When Bi4Se3S3 [Pmc21] is calculated with the study of doping limits (r2SCAN+rVV10, against HSE06's band edges), the n-type doping limit below the conduction-band bottom is 0.08 eV and the p-type doping limit above the valence-band top is 0.35 eV.
We ran HSE06 on ZnGaAl2SiN5 [P21] and found that its calculated band gap is 4.86 eV.
We ran r2SCAN on the neutral nitrogen vacancy in Ti9Mo6N14 [P63/mcm, no. 193] (N-rich) and found that its formation energy is 1.51 eV.
We ran r2SCAN on Pb2CoTaO6 [Fm-3m] and found that its shear modulus is 104 GPa and its Young's modulus is 265 GPa.
When TaPd24Cu2Zn10Al11 [P-3m1, no. 164] (slab: large) is calculated with r2SCAN, the adsorption energy of H by r2SCAN is -0.45 eV, the adsorption energy of N by r2SCAN is -1.48 eV and the adsorption energy of H less that of N by r2SCAN is 1.03 eV.
When Y2WMoO6 [P21/c] is calculated with r2SCAN+U, the largest atomic moment is 1.66 μB, the magnetisation is 0.00 T and the lead of parallel spins over the best other order is -74 meV per magnetic atom.
When Al2SnS4 [Fddd] is calculated with HSE06, the calculated least direct gap is 2.69 eV.
We ran r2SCAN on the (11-24) surface plane of hexagonal MnPtGa and found that its work function is 4.39 eV.
When PdAu17In36H [Pmm2, no. 25] (no spin) is calculated with r2SCAN, the formation energy is -0.30 eV/atom.
We ran HSE06 on Ca4Bi6O13 [Amm2, no. 38] and found that its net magnetic moment is 0.00 μB/atom.
When Hf2Ti7VN10 [Pm, no. 6] is calculated with r2SCAN, the shear modulus is 186 GPa and the Young's modulus is 457 GPa.
When HfSeS [P-3m1] is calculated with r2SCAN, the bulk modulus is 26 GPa.